DFT results

With r²SCAN+rVV10, we obtain for orthorhombic AsCrSe₃ (No. 62) (T = 300 K) a lattice thermal conductivity along the a axis of 1.5 W/(m·K), a b-axis lattice thermal conductivity of 7.2 W/(m·K) and a lattice thermal conductivity along the c axis of 0.88 W/(m·K).
Calculations on rhombohedral IrMg₂O₆Rh (No. 146) (T = 300 K) with r2SCAN yield a lattice thermal conductivity along the a axis of 11 W/(m·K), a b-axis lattice thermal conductivity of 11 W/(m·K) and a lattice thermal conductivity along the c axis of 13 W/(m·K).
Calculations on orthorhombic AgF₃Ni (No. 62) (T = 300 K) with r²SCAN+U yield a lattice thermal conductivity along the a axis of 1.7 W/(m·K), a b-axis lattice thermal conductivity of 1.6 W/(m·K) and a lattice thermal conductivity along the c axis of 1.6 W/(m·K).
Calculations on monoclinic HgSe₂Zn (No. 8) (T = 300 K) with r²SCAN+rVV10 yield a lattice thermal conductivity of 0.87 W/(m·K), a lattice thermal conductivity without isotope scattering of 0.87 W/(m·K), a phonon thermal conductivity for a grain size of 100 nm of 0.71 W/(m·K), a phononic thermal diffusivity of 0.55 mm²/s, a CV of 1.56 MJ/(m³ K) and an anharmonic phonon linewidth as a percentage of phonon frequency (weighted by heat capacity) of 5.7.
With r2SCAN, we obtain for melilite-type Be₂Gd₂GeO₇ (T = 600 K) a lattice thermal conductivity along the a axis of 3.1 W/(m·K), a b-axis lattice thermal conductivity of 3.1 W/(m·K) and a lattice thermal conductivity along the c axis of 3.4 W/(m·K).
With r²SCAN+rVV10, we obtain for monoclinic Ba₃CaSr₂Te₆ (No. 12) (T = 300 K) a lattice thermal conductivity of 4.7 W/(m·K), a lattice thermal conductivity without isotope scattering of 4.8 W/(m·K), a phonon thermal conductivity for a grain size of 100 nm of 3.2 W/(m·K), a phononic thermal diffusivity of 4.5 mm²/s, a CV of 1.04 MJ/(m³ K) and an anharmonic phonon linewidth as a percentage of phonon frequency (weighted by heat capacity) of 1.1.
Calculations on Cu2(PO4)F (C2/c) (at 300 K) with r2SCAN yield a lattice thermal conductivity along the a axis of 1.5 W/(m·K), a b-axis lattice thermal conductivity of 1.6 W/(m·K) and a lattice thermal conductivity along the c axis of 1.4 W/(m·K).
With r2SCAN, we obtain for cubic BiIrZr (No. 216) (T = 300 K) a lattice thermal conductivity of 13 W/(m·K), a lattice thermal conductivity without isotope scattering of 13 W/(m·K), a phonon thermal conductivity for a grain size of 100 nm of 6.5 W/(m·K), a phononic thermal diffusivity of 7.0 mm²/s, a CV of 1.78 MJ/(m³ K) and an anharmonic phonon linewidth as a percentage of phonon frequency (weighted by heat capacity) of 0.48.